Within r2SCANh, ordered Zr<sub>0.125</sub>Ti<sub>0.875</sub>C<sub>2</sub>O<sub>6</sub> in P-1, no. 2 is found to have a mean atomic volume of 11.8 Å³ per atom.

Within r2SCAN+D4, Ho<sub>2</sub>SeI<sub>2</sub> in R-3m, no. 166 is found to have an energy barrier for interlayer sliding of 0.87 meV/Å² and an interlayer sliding barrier (at the harder gap if there are two) of 0.87 meV/Å².

ZrTaS<sub>4</sub> in P2/m, no. 10 was studied in r2SCAN+rVV10, where its mean atomic volume equals 20.9 Å³ per atom.

A dilute Li impurity in LiNb<sub>15</sub>N<sub>16</sub> in Fmm2, no. 42 was studied in r²SCAN, where its solution energy E<sub>sol</sub> of the solute equals -0.80 eV, its E<sub>sol</sub>(dopant) at the solubility limit equals 0.97 eV, its change in supercell volume induced by a single dopant atom equals -2.9 Å³ and its solute-vacancy binding energy equals 0.15 eV.

Within r2SCAN+rVV10, Ni<sub>2</sub>CrTe<sub>3</sub> in P2<sub>1</sub>/m, no. 11 is found to have a total magnetic moment per atom of 0.00 μ_B/atom.

Within r2SCAN+U, NiTeO<sub>3</sub> (nickel tellurite) in Pnma, no. 62 is found to have a crystallographic density D<sub>x</sub> of 6.63 g/cm^3 and an energy relative to the most stable decomposition products of 44 meV/atom.

Within the study of doping limits (r2SCAN, against HSE06's band edges), PmS<sub>2</sub> in P2<sub>1</sub>/c, no. 14 is found to have an n-type Fermi-level pinning position below the conduction band edge of -0.11 eV and a p-type Fermi-level pinning energy above the valence-band maximum of -0.31 eV.

Within r²SCAN, Cu<sub>7</sub>Ag(0 0 1) surface in P4/mmm, no. 123 is found to have a surface energy σ of 1.25 J/m2.

Sodium at the barium position in Ba<sub>3</sub>ScBi<sub>3</sub> in Cmce, no. 64 was studied in r2SCAN+rVV10, against HSE06's band edges, where its acceptor charge transition level referenced to the VBM equals 0.12 eV and its distance of the deepest charge transition level from the closer band edge equals 0.12 eV.

Within r²SCAN, Ta<sub>16</sub>SiC<sub>8</sub>As<sub>7</sub> in P-6m2, no. 187 is found to have a total magnetic moment per atom of 0.00 μ_B/atom.

Within GGA-PBEsol, Zr5Sn3O in P63/mcm is found to have a mean atomic volume of 19.2 Å³ per atom.

Within r2SCAN+rVV10, ordered PbSe<sub>0.5</sub>S<sub>0.5</sub> in R-3m, no. 166 is found to have a shear modulus μ of 32 GPa and an E-modulus of 80 GPa.

Within r²SCAN, orthorhombic barium bromide in Pnma, no. 62 is found to have a shear modulus μ of 11 GPa and an E-modulus of 28 GPa.

La<sub>3</sub>Bi<sub>2</sub>Te in Immm, no. 71 was studied in r2SCAN+rVV10, where its crystallographic density D<sub>x</sub> equals 7.49 g/cm^3, its energy relative to the most stable decomposition products equals -1 meV/atom, its crystal binding energy relative to isolated atoms equals 4.87 eV per atom and its N(E<sub>F</sub>) equals 0.37 per eV per atom.

Zr<sub>2</sub>Ga(1 0 1) surface in I4/mcm, no. 140 was studied in RPA, on RPBE's structures, where its CO adsorption energy E<sub>ads</sub> calculated within the random-phase approximation (RPA) equals -2.69 eV.

Within r²SCAN, the (21-30) surface of wurtzite CdS in P63mc is found to have a surface energy σ of 0.44 J/m2.